| formula | space group | case | theory | remark | result |
|---|---|---|---|---|---|
| Ni(PF$_{3}$)$_{4}$* dissociation to Ni(PF$_{3}$)$_{3}$* and PF$_{3}$* on the mixed Ni/Si termination of NiSi(010) (b < a < c setting) | - | - | optB88-vdW//rev-vdW-DF2 | this method puts whole depositions too far uphill; the surface itself rearranges | ΔE$_{rxn}$ (species adsorbed separately) -1.42 eV |
| Rh_Ru in Ru(10$\bar{1}$0) (site depth 4.6 Å) | - | - | BEEF-vdW on rescaled rev-vdW-DF2 geometries | the same calculation in rev-vdW-DF2 missed its lab check on pure metals | substitution energy of Rh for Ru relative to bulk Rh and bulk Ru -0.04 eV |
| cubic BAs | - | Hf substitutional on B, relaxed off-site Hf, interstitial–vacancy-like configuration, defect charge -1, excluding scattering by free electrons and holes | HSE06 (partly with r2SCAN force constants) + T-matrix and Boltzmann transport | the same calculation in r2SCAN missed its lab check on dopants that give free carriers; may not be converged in the phonon mesh; rough, as its electronic state depends on the k-points; rough, as a distortion around the defect is nearly unstable | phonon thermal conductivity at 300 K and a defect density of 1 × 10¹⁷ cm⁻³ 1510 W/(m K); phonon thermal conductivity at 300 K and a defect density of 1 × 10¹⁸ cm⁻³ 930 W/(m K); lattice thermal conductivity at 300 K for a defect concentration of 1 × 10¹⁹ cm⁻³ 241 W/(m K); lattice thermal conductivity at 300 K for a defect concentration of 1 × 10²⁰ cm⁻³ 51.6 W/(m K) |
| atomic nitrogen adsorbed on RuAl(110) exposing both Al and Ru atoms | - | - | rev-vdW-DF2 | - | total net Bader charge summed over the adsorbate atoms -1.11 e; work function change upon adsorption at one adsorbate per 1.01 nm² 0.13 eV; highest harmonic wavenumber of the adsorbate 589 cm^-1 |
| monoclinic HfO$_{2}$ | P2$_{1}$/c | In substitutional on Hf next to a F substitutional on O, charge +1, spin 1/2, on the O site with 3 Hf at a mean 2.08 Å, about C1 symmetry, nucleus: Hf with 7 O at 2.04 to 2.20 Å, 2.14 Å from the atom with the most spin | DD-PBE0 on HSE06 geometries | the isotropic part lacks core polarization | isotropic component of the ¹⁷⁷Hf hyperfine tensor -18.2 MHz; ¹⁷⁷Hf dipolar HFC A$_{dip}$ (A∥ = A$_{iso}$ + 2A_dip) -0.72 MHz |
| initially bare Cu(111), then modified (added N: 9.1 per nm²) | - | recoil ejection of N from the surface, kick along the outward normal to the N atom, which has 3 N-Cu bonds to the surface and is outermost, 0.66 nm² cell at 0 K | r2SCAN molecular dynamics | this method missed its lab check on differences between elements' cohesive energies | recoil energy threshold 5.60 eV; ratio of the threshold recoil energy T$_{th}$ to the fixed-atom removal energy E$_{rem}$ 1.03 |
| the first intermediate in the aqueous cleavage of the Si-N bond of SiF3-NHSi(OH)3 (a cluster model of silicon nitride) by H3PO4 | - | 3 further explicit waters, etchant at 1 mol/L, associative path; at this point: adduct | B3LYP-D4/C-PCM | - | Si–N(leaving group) distance 1.714 Å; Si–O bond distance (new bond) 1.833 Å; angle between the newly bound group and the leaving group at the reaction center 89 deg |
| clean GaN(000-1)-2×2 with Ga adatoms | - | neutral Sc atom on Ga's site, 1.05 nm² cell | r2SCAN+rVV10 | - | Bader charge of the Sc atom (in an adatom's place) 1.83 e; QTAIM charge of the Sc atom in the second atomic layer 1.97 e; scandium Bader charge, fourth atomic layer 1.90 e; net atomic charge of Sc from Bader analysis, sixth layer 1.90 e |
| gas-phase formation of SnClF$_{3}$ and HCl from SnCl$_{2}$F$_{2}$ and HF by protonolysis | - | - | ωB97X-D3(BJ) | - | singlet TS entropy relative to isolated reactants (T = 298 K, p = 1 bar) -138.3 J/(mol K); ZPE correction to the singlet barrier height measured from the isolated reactants -3.5 kJ/mol |
| aqueous-phase ligand exchange between [GeF$_{2}$(H$_{2}$O)] and F⁻ yielding [GeF$_{3}$]⁻ + H$_{2}$O | - | - | PBE0-D3(BJ)/SMD//B3LYP-D4 with 12 explicit outer waters | the same calculation in ωB97M-V/SMD missed its lab check; the method's mean absolute error on like measurements is 3.3 log units | base-10 logarithm of the binding constant K at 25 °C 2.4 |
| rhombohedral ZnInGaO$_{4}$ | R3m | Gd substitutional on In, ordered model, q = 0, orientational average | HSE06 (partly with r2SCAN force constants) + T-matrix and Boltzmann transport | the same calculation in r2SCAN missed its lab check; the real, disordered material conducts heat much less well | phonon thermal conductivity at 300 K and a defect density of 1 × 10¹⁷ cm⁻³ 24.6 W/(m K); phonon thermal conductivity at 300 K and a defect density of 1 × 10¹⁸ cm⁻³ 24.6 W/(m K); lattice thermal conductivity at 300 K for a defect concentration of 1 × 10¹⁹ cm⁻³ 24.3 W/(m K); lattice thermal conductivity at 300 K for a defect concentration of 1 × 10²⁰ cm⁻³ 22.3 W/(m K); κ$_{lat}$(300 K) at a defect concentration of 1×10²¹ cm⁻³ 16.1 W/(m K) |
| CH$_{4}$/IrO$_{2}$(110) adsorption system with a bare substrate | - | intact molecule, surface coverage 0.83 nm^-2 | rev-vdW-DF2 | the same calculation in r2SCAN+rVV10 missed its lab check; the thin slab distorts | binding energy to the surface (negative if bound) -0.67 eV |
| gaseous Cu(CO)3 | - | name: tricarbonylcopper | G0W0@ωB97X-D3(BJ)//ωB97X-D3(BJ) | not checked against measurements | IE of occupied level 7, numbered from the top with degenerate levels merged 16.1 eV; IE of occupied level 8, numbered from the top with degenerate levels merged 16.2 eV; IE of occupied level 9, numbered from the top with degenerate levels merged 16.6 eV; IE of occupied level 10, numbered from the top with degenerate levels merged 19.1 eV; IE of occupied level 11, numbered from the top with degenerate levels merged 19.3 eV; IE of occupied level 12, numbered from the top with degenerate levels merged 35.0 eV |
| initially clean α-MoO$_{3}$(010) surface with 5.4 O atoms per nm² each replaced by 2 Cl | - | 1.29 nm² surface cell | HSE06//r2SCAN+rVV10 | a rebuilt layer, which a real surface needn't reach; the slab may be too thin | highest occupied state of the slab's upper half relative to the vacuum level -8.57 eV; LUMO energy of the top half of the slab with respect to the vacuum level -6.11 eV |
| clean Mo(110) + 7.2 Br/nm² | - | recoil ejection of MoBr2 from the surface, collective kick of the MoBr$_{2}$ unit (shared ligands in) along the surface normal, outward, 10 Mo–Mo and 4 Br–Mo bonds to the surface, Mo at −2.08 Å relative to the highest atom, 0.84 nm² cell, 0 K, one 9.642 eV trajectory | r2SCAN molecular dynamics | - | potential energy gained by the system at time 21.74 fs 1.38 eV; potential energy gained by the system at time 43.38 fs 2.99 eV; potential energy gained by the system at time 67.98 fs 4.45 eV; potential energy gained by the system at time 95.99 fs 5.85 eV; potential energy gained by the system at time 130.53 fs 7.09 eV; potential energy gained by the system at time 178.53 fs 8.02 eV |
| HfZrO$_{4}$ | Pc | interstitial H next to a Ta substitutional on Hf, total magnetic moment 0 μB for q = 0 and 1 μB for q = -1, metastable configuration at q = -1 | HSE06 | the host also self-traps holes; such energies were too low in their lab check | vertical transition energy for radiative hole capture, initial charge state -1 3.93 eV |